Within HSE, a defect pair of a scandium dopant on an aluminum site and a boron dopant on an aluminum site (Sc_Al–B_Al) in AlN (charge -1, spin 1/2, about C1 symmetry, nucleus: Al with 4 N at 1.82 to 1.90 Å, 3.25 Å from the atom with the most spin) (remark: the isotropic part lacks core polarization) is found to have an aluminum-27 A-tensor principal value closest to zero of 53.2 MHz, an intermediate-magnitude principal value of the ²⁷Al hyperfine tensor of 53.3 MHz and a principal ²⁷Al hyperfine coupling of largest magnitude of 59.3 MHz. Within HSE, a defect pair of hydrogen in an interstitial position and a hafnium dopant on an aluminum site (H_i–Hf_Al) in alpha-Al2O3 (charge +1, spin 1/2, about C1 symmetry, nucleus: Al with 6 O at 1.89 to 1.93 Å and 1 H at 1.93 Å, 1.93 Å from the atom with the most spin) (remark: this charge is never the stable one; the isotropic part lacks core polarization) is found to have an aluminum-27 A-tensor principal value closest to zero of -16.4 MHz, an intermediate-magnitude principal value of the ²⁷Al hyperfine tensor of -18.7 MHz and a principal ²⁷Al hyperfine coupling of largest magnitude of -18.7 MHz.